DFT results

With PBE, we obtain for 1T-HfS2 a calculated energy band gap of 0.9 eV. In experiments on HfS2 (P-3m1), the band gap is 1.96 eV.
With PBE, we obtain for SnTiPb2O6 (space group P4/mmm, #123) a compression modulus of 150 GPa.
With r2SCAN, we obtain for Ti2YLaO6 (space group P4/mmm, #123) (on the lattice of LaYSc2O6) a density of states N(E) averaged over approximately E_F ± 0.2 eV of 0.482 states/eV per atom.
Calculations on Hf2PbBaO6 (space group P4/mmm, #123) with HSE06@PBE yield a calculated energy band gap of 4.9 eV.
With LDA, we obtain for ScLuSi2O7 (space group C2/c, #15) (remark: doubtful) a hole effective mass m_h* harmonically averaged over directions of 2.742 m₀.
With PBEsol, we obtain for CoCdO2 (space group R-3m, #166) (+1.2% biaxial strain in the (0001) plane) an average Fermi velocity of 0.857 10⁵ m/s, a spin polarization near E_F of -98.37 % and a maximum site-projected spin moment of 2.527 Bohr magnetons.
With rVV10, we obtain for MnCl3 (space group P3212) (remark: not the ground state; doubtful: the cells may differ in a second way, such as a distortion that only some of them made, so their differences needn't come from the stated change) an atomic volume of 23 Å³ per atom.
With PET-OMat-S (machine-learned potential), we obtain for Al3Cu4 (space group C2/m, #12) (+2% biaxial strain in the (001) plane, other dimensions held) an E_strained − E_unstrained of 8.078 meV per atom and an average in-plane normal stress (+ tensile, − compressive) of 4.749 GPa.